First-principles data

When NbZrTa2Ge2 [I4mm] is calculated with HSE12s, the density of states within about 0.2 eV of the Fermi level is 0.286 states/eV per atom.
When SnY3C [Pm-3m] is calculated with DFT-HSE06, the density of states within about 0.2 eV of the Fermi level is 0.412 states/eV per atom.
When Ti3Mo [Immm] is calculated with LDA (VWN), the density of states within about 0.2 eV of the Fermi level is 1.344 states/eV per atom and the mean Fermi velocity is 2.680 10⁵ m/s.
When BaMgAg2Si [I-4m2] is calculated with N12, the density of states within about 0.2 eV of the Fermi level is 0.413 states/eV per atom.
We ran DFT (LDA) on Hf₂GaSb₃ [P4̄m2] (under an applied pressure of 6 GPa) and found that its density of states within about 0.2 eV of the Fermi level is 0.327 states/eV per atom.
When Hf₃TiN₄ [Pmmm] is calculated with PBEsol+SOC, the density of states within about 0.2 eV of the Fermi level is 0.351 states/eV per atom.
We ran DFT-HSE06 on SrSiSn3 [Fmm2] (remark: doubtful) and found that its density of states within about 0.2 eV of the Fermi level is 0.322 states/eV per atom.
When MnP-type palladium monosilicide [Pnma] (-3% (001) biaxial strain) is calculated with DFT-PBEsol, the density of states within about 0.2 eV of the Fermi level is 0.287 states/eV per atom, the energy relative to the unstrained cell is 19.47 meV/atom and the mean in-plane stress, positive in tension is -7.204 GPa.